Simulation summary

* orthorhombic CaLaIn4 (Imm2), -3% uniaxial strain along [100]: PET-MAD-S 1.6 (machine-learned potential) lowest optical phonon at the zone centre (negative if imaginary) 57.06 cm⁻¹
* tetragonal YLuO2H2 (P-4m2), on the lattice of LaYO2H2: r2SCAN lowest optical phonon at the zone centre (negative if imaginary) 61.83 cm⁻¹, mean electronic relative permittivity 4.385, long-wavelength refractive index (mean over directions) 2.094, birefringence (extraordinary less ordinary index) 0.012
* B2PAs (Pmc21): GFN1-xTB (tight binding) lowest optical phonon at the zone centre (negative if imaginary) 128.7 cm⁻¹
* RbYLuF7 (Amm2), on the lattice of CsYLuF7: r2SCAN lowest optical phonon at the zone centre (negative if imaginary) 48.10 cm⁻¹, mean electronic relative permittivity 2.110, long-wavelength refractive index (mean over directions) 1.452
* NaAlSe2 (C2/c), -0.8% biaxial strain in the (001) plane: PET-OMat-S+D3(BJ) (machine-learned potential) (remark: doubtful: it relaxed to a cell whose proportions differ from the given one's by over 8%) lowest optical phonon at the zone centre (negative if imaginary) 80.95 cm⁻¹
* rhombohedral TaMo6 (R-3m), -1% biaxial strain in the (0001) plane: r2SCAN lowest optical phonon at the zone centre (negative if imaginary) 158.0 cm⁻¹
* trigonal ScIn2N3 (P-3m1), -1% biaxial strain in the (0001) plane: PBEsol lowest optical phonon at the zone centre (negative if imaginary) 109.0 cm⁻¹, mean lattice thermal conductivity at 300 K 12.29 W/(m K), lattice thermal conductivity across the c axis at 300 K 12.85 W/(m K), lattice thermal conductivity along the c axis at 300 K 11.18 W/(m K), mean lattice thermal conductivity at 300 K with a single isotope of each element 12.30 W/(m K)
* orthorhombic YWN3 (Ama2): r2SCAN lowest optical phonon at the zone centre (negative if imaginary) 71.04 cm⁻¹, mean electronic relative permittivity 6.742, long-wavelength refractive index (mean over directions) 2.597
* tetragonal Ag2HgGeS4 (I-42m), -2% biaxial strain in the (001) plane: HSE06 lowest optical phonon at the zone centre (negative if imaginary) 29.46 cm⁻¹
* LaIrP (I41md): PET-OMat-S (machine-learned potential) lowest optical phonon at the zone centre (negative if imaginary) 64.18 cm⁻¹
* tetragonal RhAl7 (P4/mmm): PET-OMat-S (machine-learned potential) lowest optical phonon at the zone centre (negative if imaginary) 75.40 cm⁻¹
* rhombohedral Ta2IrCo3 (R-3m): HSE06 (remark: doubtful: the cells may be in different spin or electronic states, so their differences needn't come from the stated change) lowest optical phonon at the zone centre (negative if imaginary) -106.9 cm⁻¹